Compound & Case & Functional & Remark & Result \\
\hline
bond-breaking step that turns adsorbed SiCl3I into adsorbed SiCl2I plus chlorine adatom on Co/Si-terminated CoSi(100) & - & harmonic transition-state theory on rev-vdW-DF2 & this method missed its lab check on barriers; DFT didn't follow the whole path & log10 of the forward rate constant in s⁻¹ at 200 °C 10.4; log10 of the forward rate constant in s⁻¹ at 300 °C 10.7; log10 of the forward rate constant in s⁻¹ at 400 °C 11.0; common logarithm of the rate constant of the back reaction in s⁻¹ per site, at 300 °C and unit coverages -1.7; log₁₀ of the surface reaction probability per collision from the gas phase at 300 °C 0.0 \\
the reaction CF3C(O)O* → CF2C(O)O* + F* on Cu(111) & - & harmonic transition-state theory on rev-vdW-DF2 & this method missed its lab check on barriers & log10 of the forward rate constant in s⁻¹ at 200 °C -0.6; log10 of the forward rate constant in s⁻¹ at 300 °C 1.8; log10 of the forward rate constant in s⁻¹ at 400 °C 3.5; common logarithm of the rate constant of the back reaction in s⁻¹ per site, at 300 °C and unit coverages 8.2 \\
reaction SiH4* → SiH3* + H* on Si-terminated ZrSi2(021) (axes c < a < b) & - & harmonic transition-state theory on rev-vdW-DF2 & this method missed its lab check on barriers; DFT didn't follow the whole path & log10 of the forward rate constant in s⁻¹ at 200 °C 10.3; log10 of the forward rate constant in s⁻¹ at 300 °C 10.5; log10 of the forward rate constant in s⁻¹ at 400 °C 10.7; common logarithm of the rate constant of the back reaction in s⁻¹ per site, at 300 °C and unit coverages -0.4; log₁₀ of the surface reaction probability per collision from the gas phase at 300 °C -1.6 \\
reaction CCCCHO* + O* → CCCCO* + OH* on the Mo(110) surface & - & harmonic transition-state theory on rev-vdW-DF2 & this method missed its lab check on barriers & log10 of the forward reaction rate per site in s⁻¹ at unit coverages and 200 °C -7.1; log10 of the forward reaction rate per site in s⁻¹ at unit coverages and 300 °C -3.6; log10 of the forward reaction rate per site in s⁻¹ at unit coverages and 400 °C -1.0; common logarithm of the rate constant of the back reaction in s⁻¹ per site, at 300 °C and unit coverages 8.2 \\
SiF2N(CH3)2(ads) → N(CH3)2(ads) + SiF2(ads) on CoSi2(111) with Si termination & - & harmonic transition-state theory on RPBE//rev-vdW-DF2 & - & log10 of the forward rate constant in s⁻¹ at 200 °C 3.9; log10 of the forward rate constant in s⁻¹ at 300 °C 5.6; log10 of the forward rate constant in s⁻¹ at 400 °C 6.8; common logarithm of the rate constant of the back reaction in s⁻¹ per site, at 300 °C and unit coverages 10.1 \\
Ru(10-11): H2* → 2 H* & - & harmonic transition-state theory on rev-vdW-DF2 & this method missed its lab check on barriers; it probably has a faster way to split & log10 of the forward rate constant in s⁻¹ at 200 °C 13.0; log10 of the forward rate constant in s⁻¹ at 300 °C 13.1; log10 of the forward rate constant in s⁻¹ at 400 °C 13.1; common logarithm of the rate constant of the back reaction in s⁻¹ per site, at 300 °C and unit coverages 6.6; log₁₀ of the surface reaction probability per collision from the gas phase at 300 °C 0.0 \\
the reaction Ta(N(CH3)2)2(NH2)* → Ta(HN(CH3)2)(N(CH3)2)(NH)* on N-terminated ε-TaN(10-11) & - & harmonic transition-state theory on optB88-vdW//rev-vdW-DF2 & the same calculation in rev-vdW-DF2 missed its lab check on barriers & log10 of the forward rate constant in s⁻¹ at 200 °C 1.6; log10 of the forward rate constant in s⁻¹ at 300 °C 3.6; log10 of the forward rate constant in s⁻¹ at 400 °C 4.9; common logarithm of the rate constant of the back reaction in s⁻¹ at 300 °C 2.8 \\
loss of one H atom from adsorbed AlH3Cl to the Ir(111) surface, leaving AlH2Cl* and H* & - & harmonic transition-state theory on r²SCAN+rVV10//rev-vdW-DF2 & the same calculation in rev-vdW-DF2 missed its lab check on barriers; a bond is so stretched that an adsorbate may be little more than its pieces; no saddle was found on the path & log10 of the forward rate constant in s⁻¹ at 200 °C 11.8; log10 of the forward rate constant in s⁻¹ at 300 °C 12.1; log10 of the forward rate constant in s⁻¹ at 400 °C 12.3; common logarithm of the rate constant of the back reaction in s⁻¹ per site, at 300 °C and unit coverages 12.5 \\
the reaction cyclo[C(CHCH3)CHCHCHCH]* → cyclo[C(CHCH2)CHCHCHCH]* + H* on Rh(211) & - & harmonic transition-state theory on optB88-vdW//rev-vdW-DF2 & the same calculation in rev-vdW-DF2 missed its lab check on barriers & log10 of the forward rate constant in s⁻¹ at 200 °C 8.6; log10 of the forward rate constant in s⁻¹ at 300 °C 9.3; log10 of the forward rate constant in s⁻¹ at 400 °C 9.8; common logarithm of the rate constant of the back reaction in s⁻¹ per site, at 300 °C and unit coverages 6.0; log₁₀ of the surface reaction probability per collision from the gas phase at 300 °C 0.0 \\
the reaction CNHC* → CNC* + H* on Ni(111) & - & harmonic transition-state theory on rev-vdW-DF2 & this method missed its lab check on barriers & log10 of the forward rate constant in s⁻¹ at 200 °C 1.6; log10 of the forward rate constant in s⁻¹ at 300 °C 3.6; log10 of the forward rate constant in s⁻¹ at 400 °C 5.0; common logarithm of the rate constant of the back reaction in s⁻¹ per site, at 300 °C and unit coverages 0.8 \\
reaction SiH2Cl2* → SiH2Cl* + Cl* on Si-terminated C54-TiSi2(111) precovered with 10.3 Cl per nm² & lateral cell area: 1.36 nm² & harmonic transition-state theory on rev-vdW-DF2 & this method missed its lab check on clean surfaces' barriers; the surface itself rearranges; the layer rearranges into a lower form than its reference; an adsorbed state may be short-lived; the layer has a lower arrangement that the search missed; counts from the reactant's rearranged layer; may include a further rebuilding of the surface; only an estimate, as no saddle converged & log10 of the forward rate constant in s⁻¹ at 200 °C -21.3; log10 of the forward rate constant in s⁻¹ at 300 °C -15.7; log10 of the forward rate constant in s⁻¹ at 400 °C -11.9; common logarithm of the rate constant of the back reaction in s⁻¹ per site, at 300 °C and unit coverages -12.7 \\
the reaction SiH3N(C(CH3)(NCH(CH3)2))(CH(CH3)2)* → SiH2N(C(CH3)(NCH(CH3)2))(CH(CH3)2)* + H* on Ni/Si-terminated NiSi(111) & - & harmonic transition-state theory on RPBE//rev-vdW-DF2 & the reactant is unbound in this method, so this means little & log10 of the forward rate constant in s⁻¹ at 200 °C 9.3; log10 of the forward rate constant in s⁻¹ at 300 °C 9.9; log10 of the forward rate constant in s⁻¹ at 400 °C 10.3 \\
reaction Sc(Me-amd)Cp2* + H* → Sc(Me-amd)(Cp)* + CpH* on Al/Sc-terminated Al3Sc(111) & Me-amd: N,N'-dimethylacetamidinate & harmonic transition-state theory on RPBE//rev-vdW-DF2 & the path may rise further; only an estimate, as no saddle converged & log10 of the forward reaction rate per site in s⁻¹ at unit coverages and 200 °C -1.3; log10 of the forward reaction rate per site in s⁻¹ at unit coverages and 300 °C 1.4; log10 of the forward reaction rate per site in s⁻¹ at unit coverages and 400 °C 3.2; common logarithm of the rate constant of the back reaction in s⁻¹ per site, at 300 °C and unit coverages 5.8 \\
reaction Ni(acac)2* → Ni(CH3C(O)CC(CH3)O)(acac)* + H* on Al/Ni-terminated NiAl(110) precovered with 21.9 Ni per nm² & 1.64 nm² cell, acac: acetylacetonate & harmonic transition-state theory on RPBE//rev-vdW-DF2 & the program warned about an electronic state; the surface itself rearranges; may include the slab's own magnetism; may be too fast, as any rise to the separated fragments isn't counted & log10 of the forward rate constant in s⁻¹ at 200 °C -3.1; log10 of the forward rate constant in s⁻¹ at 300 °C -0.4; log10 of the forward rate constant in s⁻¹ at 400 °C 1.6 \\
OH* → H* + O* on Si-terminated tetragonal WSi2(112) & - & harmonic transition-state theory on r²SCAN+rVV10//rev-vdW-DF2 & the same calculation in rev-vdW-DF2 missed its lab check on barriers; the surface itself rearranges & log10 of the forward rate constant in s⁻¹ at 200 °C -2.5; log10 of the forward rate constant in s⁻¹ at 300 °C 0.1; log10 of the forward rate constant in s⁻¹ at 400 °C 1.9; common logarithm of the rate constant of the back reaction in s⁻¹ per site, at 300 °C and unit coverages -1.9 \\
splitting of surface-bound SiBr2Cl2 into surface-bound SiBr2Cl and one chlorine adatom on the molybdenum/silicon-terminated (110) face of tetragonal MoSi2 & - & harmonic transition-state theory on r²SCAN+rVV10//rev-vdW-DF2 & the same calculation in rev-vdW-DF2 missed its lab check on barriers; the barrier may be too low, as DFT didn't follow the whole path & log10 of the forward rate constant in s⁻¹ at 200 °C 8.7; log10 of the forward rate constant in s⁻¹ at 300 °C 9.4; log10 of the forward rate constant in s⁻¹ at 400 °C 9.9; common logarithm of the rate constant of the back reaction in s⁻¹ per site, at 300 °C and unit coverages 4.0; log₁₀ of the surface reaction probability per collision from the gas phase at 300 °C 0.0 \\
Ti(NH2)F4(a) → TiF4(a) + NH2(a), TiN(100), N/Ti termination & - & harmonic transition-state theory on RPBE//rev-vdW-DF2 & - & log10 of the forward rate constant in s⁻¹ at 200 °C -0.1; log10 of the forward rate constant in s⁻¹ at 300 °C 2.2; log10 of the forward rate constant in s⁻¹ at 400 °C 3.8; common logarithm of the rate constant of the back reaction in s⁻¹ per site, at 300 °C and unit coverages 5.7 \\
the reaction MoO2Cl2* → MoO2Cl* + Cl* on Si-terminated Mo5Si3(110) & - & harmonic transition-state theory on rev-vdW-DF2 & this method missed its lab check on barriers; the barrier may be too low, as DFT didn't follow the whole path; it probably has a faster way to split & log10 of the forward rate constant in s⁻¹ at 200 °C 8.0; log10 of the forward rate constant in s⁻¹ at 300 °C 9.0; log10 of the forward rate constant in s⁻¹ at 400 °C 9.6; common logarithm of the rate constant of the back reaction in s⁻¹ per site, at 300 °C and unit coverages 1.6; log₁₀ of the surface reaction probability per collision from the gas phase at 300 °C 0.0 \\
the reaction Ru(Me-amd)* → Ru(CH3NC(CH3)NCH2)* + H* on Al-terminated RuAl(100) & Me-amd: N,N'-dimethylacetamidinate & harmonic transition-state theory on r²SCAN+rVV10//rev-vdW-DF2 & the same calculation in rev-vdW-DF2 missed its lab check on barriers; the barrier may be too low, as DFT didn't follow the whole path & log10 of the forward rate constant in s⁻¹ at 200 °C 4.2; log10 of the forward rate constant in s⁻¹ at 300 °C 5.9; log10 of the forward rate constant in s⁻¹ at 400 °C 7.0; common logarithm of the rate constant of the back reaction in s⁻¹ per site, at 300 °C and unit coverages 3.0 \\
the reaction CH3N* → CH2N* + H* on Mo/N-terminated β-Mo2N(001) & - & harmonic transition-state theory on r²SCAN+rVV10//rev-vdW-DF2 & the same calculation in rev-vdW-DF2 missed its lab check on barriers & log10 of the forward rate constant in s⁻¹ at 200 °C 8.9; log10 of the forward rate constant in s⁻¹ at 300 °C 9.4; log10 of the forward rate constant in s⁻¹ at 400 °C 9.8; common logarithm of the rate constant of the back reaction in s⁻¹ per site, at 300 °C and unit coverages 6.8 \\
SiFI2* dissociation to SiFI* + I* over the Ru/Si-terminated CsCl-type RuSi(110) slab & - & harmonic transition-state theory on r²SCAN+rVV10//rev-vdW-DF2 & the same calculation in rev-vdW-DF2 missed its lab check on barriers & log10 of the forward rate constant in s⁻¹ at 200 °C 9.1; log10 of the forward rate constant in s⁻¹ at 300 °C 9.8; log10 of the forward rate constant in s⁻¹ at 400 °C 10.2; common logarithm of the rate constant of the back reaction in s⁻¹ per site, at 300 °C and unit coverages 10.3 \\
bond-breaking step that turns adsorbed HCHO into adsorbed CH2 plus oxygen adatom on Al/Rh-terminated RhAl(110) & - & harmonic transition-state theory on r²SCAN+rVV10//rev-vdW-DF2 & the same calculation in rev-vdW-DF2 missed its lab check on barriers & log10 of the forward rate constant in s⁻¹ at 200 °C 8.3; log10 of the forward rate constant in s⁻¹ at 300 °C 9.1; log10 of the forward rate constant in s⁻¹ at 400 °C 9.7; common logarithm of the rate constant of the back reaction in s⁻¹ per site, at 300 °C and unit coverages 4.2; log₁₀ of the surface reaction probability per collision from the gas phase at 300 °C 0.0 \\
cyclo[CH(SiI)CHCHCHCH]* → C5H5* + SiI* on the Si-terminated IrSi(011) surface (b < a < c) & - & harmonic transition-state theory on RPBE//rev-vdW-DF2 & no saddle, as the path falls straight to the products; further bonds break past the saddle & log10 of the forward rate constant in s⁻¹ at 200 °C 12.1; log10 of the forward rate constant in s⁻¹ at 300 °C 12.4; log10 of the forward rate constant in s⁻¹ at 400 °C 12.6 \\
the reaction SiBr3CH3* → SiBr2CH3* + Br* on Si-terminated NbSi2(10-12) & - & harmonic transition-state theory on r²SCAN+rVV10//rev-vdW-DF2 & the same calculation in rev-vdW-DF2 missed its lab check on barriers; the surface itself rearranges & log10 of the forward rate constant in s⁻¹ at 200 °C 9.2; log10 of the forward rate constant in s⁻¹ at 300 °C 9.8; log10 of the forward rate constant in s⁻¹ at 400 °C 10.2; common logarithm of the rate constant of the back reaction in s⁻¹ per site, at 300 °C and unit coverages -1.1; log₁₀ of the surface reaction probability per collision from the gas phase at 300 °C -3.1 \\
surface reaction NH3(ads) + Br(ads) → NH2(ads) + HBr(ads) on Si-terminated TiSi(210) (lattice parameters b < c < a) & - & harmonic transition-state theory on rev-vdW-DF2 & this method missed its lab check on barriers & log10 of the forward reaction rate per site in s⁻¹ at unit coverages and 200 °C -5.5; log10 of the forward reaction rate per site in s⁻¹ at unit coverages and 300 °C -2.5; log10 of the forward reaction rate per site in s⁻¹ at unit coverages and 400 °C -0.4; common logarithm of the rate constant of the back reaction in s⁻¹ per site, at 300 °C and unit coverages 10.1 \\
AlH(CH3)2Cl(ads) → AlH(CH3)2(ads) + Cl(ads) on Al-terminated Al3Ta(110) & - & harmonic transition-state theory on r²SCAN+rVV10//rev-vdW-DF2 & the same calculation in rev-vdW-DF2 missed its lab check on barriers & log10 of the forward rate constant in s⁻¹ at 200 °C 7.9; log10 of the forward rate constant in s⁻¹ at 300 °C 8.7; log10 of the forward rate constant in s⁻¹ at 400 °C 9.2; common logarithm of the rate constant of the back reaction in s⁻¹ per site, at 300 °C and unit coverages 7.0 \\
the reaction Al(C2H5)3F* + TiF3* → Al(C2H5)2F* + Ti(C2H5)F3* on Al-terminated γ-TiAl(110) & - & harmonic transition-state theory on r²SCAN+rVV10//rev-vdW-DF2 & the same calculation in rev-vdW-DF2 missed its lab check on barriers; the energy of spin polarization is rev-vdW-DF2's; a lower minimum lies just before the saddle; the slab's lower magnetic state isn't used & log10 of the forward reaction rate per site in s⁻¹ at unit coverages and 200 °C 6.6; log10 of the forward reaction rate per site in s⁻¹ at unit coverages and 300 °C 7.7; log10 of the forward reaction rate per site in s⁻¹ at unit coverages and 400 °C 8.4 \\
the reaction EtCpH* → (EtCp)* + H* on Al/Co-terminated CoAl(110) & EtCpH: 1-ethylcyclopentadiene & harmonic transition-state theory on optB88-vdW//rev-vdW-DF2 & the same calculation in rev-vdW-DF2 missed its lab check on barriers & log10 of the forward rate constant in s⁻¹ at 200 °C 8.8; log10 of the forward rate constant in s⁻¹ at 300 °C 9.8; log10 of the forward rate constant in s⁻¹ at 400 °C 10.5; common logarithm of the rate constant of the back reaction in s⁻¹ per site, at 300 °C and unit coverages 5.0; log₁₀ of the surface reaction probability per collision from the gas phase at 300 °C 0.0 \\
SiHI2(ads) → SiHI(ads) + I(ads) on Si-terminated TaSi2(10-12) & - & harmonic transition-state theory on r²SCAN+rVV10//rev-vdW-DF2 & the same calculation in rev-vdW-DF2 missed its lab check on barriers; no saddle, as the path falls straight to the products & log10 of the forward rate constant in s⁻¹ at 200 °C 11.3; log10 of the forward rate constant in s⁻¹ at 300 °C 11.4; log10 of the forward rate constant in s⁻¹ at 400 °C 11.5 \\